Calculated properties

Within LDA, Mo2SeTe3 in P3m1 (+1.6% uniaxial strain along [0001]) is found to have a calculated lowest direct bandgap of 0.847 eV.

Within MACE-MPA-0 (machine-learned potential), MnFeNi in Imm2 (under biaxial strain of +1.2% in the (001) plane) is found to have a strain energy E$_s$ of 2.852 meV atom⁻¹ and a mean biaxial stress (tension positive) of 3.323 GPa.